Calculated properties

At the r2SCAN+rVV10//rev-vdW-DF2 level, the reaction CH3CH2I* → C2H5* + I* on Mo(110) precovered with 2.3 (Cp) per nm² (1.75 nm² cell) (remark: the same calculation in rev-vdW-DF2 missed its lab check on clean surfaces' barriers; any barrier to entering the layer is left out) shows an energy of the transition state relative to the gas-phase reactant of -1.15 eV.

According to r2SCAN+rVV10//rev-vdW-DF2, the reaction Ru(CH2CHCHCH2)(PhEt)* → Ru(CH2CHCCH2)(PhEt)* + H* on Ru(10-15) precovered with 5.9 CO per nm² (1.69 nm² cell, PhEt: ethylbenzene) (remark: the same calculation in rev-vdW-DF2 missed its lab check on clean surfaces' barriers; any barrier to entering the layer is left out) has an energy of the transition state relative to the gas-phase reactant of -3.87 eV.

At the r2SCAN+rVV10//rev-vdW-DF2 level, decomposition of adsorbed Al(CH3)3 to adsorbed Al(CH3)2 and adsorbed CH3 on Rh(111) with 6.0 preadsorbed Cl atoms per nm² (slab area 1.01 × 10⁻¹⁴ cm² per cell) (remark: the same calculation in rev-vdW-DF2 missed its lab check on clean surfaces' barriers; the layer rearranges into a higher form than its reference, and a lower one may exist; any barrier to entering the layer is left out; the slab's lower magnetic state isn't used) shows an energy of the transition state relative to the gas-phase reactant of -1.80 eV.

At the RPBE//rev-vdW-DF2 level, chd(ads) → cyclo[CH2CHCHCHCHCH](ads) + H(ads) on CO-precovered Ir(111) (5.8 CO per nm²) (1.03 nm² cell, chd: 1,3-cyclohexadiene) (remark: the layer rearranges into a higher form than its reference, and a lower one may exist; any barrier to entering the layer is left out) shows an energy of the transition state relative to the gas-phase reactant of 1.29 eV.